DFT results

At the r2SCAN+rVV10 level, one HF molecule in a-As$_2$Se$_3$ (at rest in the lowest-energy site of one cell, centered 2.72 Å from the nearest atom of the pristine glass, shortest contact H–Se 2.17 Å) (remark: a learned potential made the glass) shows a Bader charge of the molecule of -0.10 e, a bond length in the molecule of 0.965 Å, a largest displacement of an atom of the glass of 0.42 Å and a strain energy of the glass of 0.05 eV.
At the r2SCAN+rVV10 level, one N2 molecule in a-Zr$_2$Al$_2$O$_7$ (at one cell's bottleneck, in a ring of 3 Al, 2 Zr and 5 O atoms, centred 0.52 Å from the nearest atom of the undisturbed glass, closest contact N to O 2.16 Å, at the transition state) (remark: a learned potential made the glass; bonds of the glass change; for the intact gas, which may also react with the glass) shows a Bader charge of the molecule of -0.21 e, a bond length in the molecule of 1.133 Å, a largest displacement of an atom of the glass of 2.19 Å, a strain energy of the glass of 2.54 eV and a strain energy that stays once the gas is removed of 0.82 eV.